Simulation summary

Formula; Space group; Case; Method; Mean distance from C to 3 Si neighbours (for the defect's C, 64-site cell, one k-point) [Å]; Mean distance from O to 2 Si neighbours (for the defect's O, 64-site cell, one k-point) [Å]
diamond cubic silicon; Fd-3m; C interstitial defect complexed with an O interstitial defect (C_i–O_i), charge state 0, Cs symmetry; RPBE at r²SCAN's lattice; 1.783; 1.776